Computed values

We ran harmonic transition-state theory on rev-vdW-DF2 on the reaction IrO(hfac)* → Ir(hfac)* + O* on Ir(211) (hfac: hexafluoroacetylacetonate) (remark: this method missed its lab check on barriers) and found that its lg(k_fwd/s⁻¹) at 200 °C is 4.8, its lg(k_fwd/s⁻¹) at 300 °C is 6.0, its lg(k_fwd/s⁻¹) at 400 °C is 6.8 and its log10 of the site-normalized backward rate constant in s⁻¹ at unit coverages, 300 °C is 1.2.
When CCHCHCCHC(ads) → CHCCHCHC(ads) + C(ads) on Ru(10-11) is calculated with harmonic transition-state theory on rev-vdW-DF2 (remark: this method missed its lab check on barriers; the barrier may be too low, as DFT didn't follow the whole path), the lg(k_fwd/s⁻¹) at 200 °C is -0.1, the lg(k_fwd/s⁻¹) at 300 °C is 2.3, the lg(k_fwd/s⁻¹) at 400 °C is 4.0 and the log10 of the site-normalized backward rate constant in s⁻¹ at unit coverages, 300 °C is 0.9.
When the reaction Ti(N(CH3)2)(NH2)(Cp)* → Ti(N(CH3)2)Cp(NH)* + H* on N/Ti-terminated TiN(100) is calculated with harmonic transition-state theory on RPBE//rev-vdW-DF2, the lg(k_fwd/s⁻¹) at 200 °C is 3.6, the lg(k_fwd/s⁻¹) at 300 °C is 5.2, the lg(k_fwd/s⁻¹) at 400 °C is 6.3 and the log10 of the site-normalized backward rate constant in s⁻¹ at unit coverages, 300 °C is 6.2.
We ran harmonic transition-state theory on RPBE//rev-vdW-DF2 on the reaction Ti(CH3CH(CH2)CH3)I3* + H* → TiI3* + CH3CH(CH3)CH3* on Al-terminated γ-TiAl(110) (remark: may include the slab's own magnetism; a lower path, on which other bonds change too, may exist) and found that its 200 °C forward rate constant per site at unit coverages, log10(k/s⁻¹) is -0.2, its 300 °C forward rate constant per site at unit coverages, log10(k/s⁻¹) is 2.3, its 400 °C forward rate constant per site at unit coverages, log10(k/s⁻¹) is 4.1 and its log10 of the site-normalized backward rate constant in s⁻¹ at unit coverages, 300 °C is -5.8.
When the reaction Mo(C6H6)* → Mo(cyclo[CCHCHCHCHCH])* + H* on Si-terminated tetragonal MoSi2(112) is calculated with harmonic transition-state theory on rev-vdW-DF2 (remark: this method missed its lab check on barriers), the lg(k_fwd/s⁻¹) at 200 °C is -5.6, the lg(k_fwd/s⁻¹) at 300 °C is -2.3, the lg(k_fwd/s⁻¹) at 400 °C is 0.0 and the log10 of the site-normalized backward rate constant in s⁻¹ at unit coverages, 300 °C is -4.0.
When CH3CH2CH2CH* → CH3CH2CH2C* + H* on the Si-terminated C54-TiSi2(111) surface is calculated with harmonic transition-state theory on RPBE//rev-vdW-DF2, the lg(k_fwd/s⁻¹) at 200 °C is 8.4, the lg(k_fwd/s⁻¹) at 300 °C is 9.3, the lg(k_fwd/s⁻¹) at 400 °C is 9.9 and the log10 of the site-normalized backward rate constant in s⁻¹ at unit coverages, 300 °C is 9.2.
When the reaction CH3NCCH2* → CH3NCCH* + H* on Al-terminated RuAl(100) is calculated with harmonic transition-state theory on RPBE//rev-vdW-DF2, the lg(k_fwd/s⁻¹) at 200 °C is -2.7, the lg(k_fwd/s⁻¹) at 300 °C is 0.2, the lg(k_fwd/s⁻¹) at 400 °C is 2.2, the log10 of the site-normalized backward rate constant in s⁻¹ at unit coverages, 300 °C is 5.3 and the log10 of the reaction probability per gas-surface collision at 300 °C is -5.0.
When the reaction Ta(NH)I2* → TaNI2* + H* on N-terminated ε-TaN(10-11) is calculated with harmonic transition-state theory on optB88-vdW//rev-vdW-DF2 (remark: the same calculation in rev-vdW-DF2 missed its lab check on barriers), the lg(k_fwd/s⁻¹) at 200 °C is 2.8, the lg(k_fwd/s⁻¹) at 300 °C is 4.5, the lg(k_fwd/s⁻¹) at 400 °C is 5.8 and the log10 of the site-normalized backward rate constant in s⁻¹ at unit coverages, 300 °C is -2.0.
When the reaction Al(acac)* → Al* + acac* on Al-terminated θ-CuAl2(001) (acac: acetylacetonate) is calculated with harmonic transition-state theory on rev-vdW-DF2 (remark: this method missed its lab check on barriers; the surface itself rearranges; DFT didn't follow the whole path), the lg(k_fwd/s⁻¹) at 200 °C is 6.6, the lg(k_fwd/s⁻¹) at 300 °C is 7.8, the lg(k_fwd/s⁻¹) at 400 °C is 8.6 and the log10 of the site-normalized backward rate constant in s⁻¹ at unit coverages, 300 °C is 4.2.
We ran harmonic transition-state theory on optB88-vdW//rev-vdW-DF2 on *CH2CH2OH → *CH2CHOH + *H over Mo(110) (remark: the same calculation in rev-vdW-DF2 missed its lab check on barriers) and found that its lg(k_fwd/s⁻¹) at 200 °C is 9.7, its lg(k_fwd/s⁻¹) at 300 °C is 10.2, its lg(k_fwd/s⁻¹) at 400 °C is 10.6 and its log10 of the site-normalized backward rate constant in s⁻¹ at unit coverages, 300 °C is 5.5.
We ran harmonic transition-state theory on rev-vdW-DF2 on the reaction Ni(tmeda)* → Ni(CH3N(CH3)CH2CHN(CH3)CH3)* + H* on Si-terminated NiSi2(111) (tmeda: tetramethylethylenediamine) (remark: this method missed its lab check on barriers) and found that its lg(k_fwd/s⁻¹) at 200 °C is 1.4, its lg(k_fwd/s⁻¹) at 300 °C is 3.7, its lg(k_fwd/s⁻¹) at 400 °C is 5.3 and its log10 of the site-normalized backward rate constant in s⁻¹ at unit coverages, 300 °C is 4.1.
We ran harmonic transition-state theory on rev-vdW-DF2 on the reaction CoCl* → Co* + Cl* on Si-terminated CoSi2(111) precovered with 16.1 Si per nm² (1.12 nm² cell) (remark: this method missed its lab check on clean surfaces' barriers) and found that its lg(k_fwd/s⁻¹) at 200 °C is 9.0, its lg(k_fwd/s⁻¹) at 300 °C is 9.6, its lg(k_fwd/s⁻¹) at 400 °C is 10.1 and its log10 of the site-normalized backward rate constant in s⁻¹ at unit coverages, 300 °C is 9.7.